DFT results

Crystal	Space group	Theory	Remark	Formation energy [eV per atom]
Co1 Se2 Ti3 Zr3	P-62m, #189	PBEsol	-	-0.83
As1 Mg1 P1 Sn1	R3m, #160	r2SCAN	-	-0.38
ordered Mg0.8Hg0.2Te	R3m, #160	r2SCAN	-	-0.88
Al3 As1 In2 P4	R3m, #160	PET-OMAD-S (machine-learned potential)	-	-0.37
Al2 S1 Si1	I-42d, #122	r2SCAN	-	-0.45
Ag2 In4 Ni1	R-3m, #166	PBEsol	-	0.00
Ta1 Te4 W1	R3m, #160	r2SCAN+rVV10	-	-0.23
Al2 As2 Ca1	R-3m, #166	r2SCAN	-	-0.83
C2 Hf1 Ta2	Immm, #71	r2SCAN+SOC	-	-0.81
Mg1 Pb4 Se2 Te3	R3m, #160	PBEsol	-	-0.53
Al6 Ga2 Mn1	P-62m, #189	HSE06	-	0.10
Ge1 Ru2 Zn1	P4/mmm, #123	r2SCAN	-	-0.11
Ag1 K1 O2	Pmmm, #47	SevenNet-l3i5+D3(BJ) (machine-learned potential)	-	-0.71
Zr3InB	Pm-3m	optPBE-vdW	-	-0.42
BaPtTe	I41md	WC	-	-1.12
NbIrGe	P-6m2	HSE06	-	-0.70
Ag2 Pb1 Te4 Zn1	I-4, #82	r2SCAN	-	-0.23
antiperovskite Sc3InN	-	r2SCAN	-	-1.29
Mg4BiAsN6	Cm	PET-OMat-S+D3(BJ) (machine-learned potential)	-	-0.41
Cd1 S3 Zn2	Cc, #9	r2SCAN	-	-0.93
TaZrN	P4/nmm	PET-OMAD-S (machine-learned potential)	-	-0.93
Ag2 Al1 Ga1 Se2 Te2	C2, #5	LDA	doubtful: it includes the strain energy of another functional's geometry	-0.33
VTiS3Se	P3m1	r2SCAN+D3(BJ)	-	-1.28
Pb3 Sn1	Pm-3m, #221	LAK	-	0.10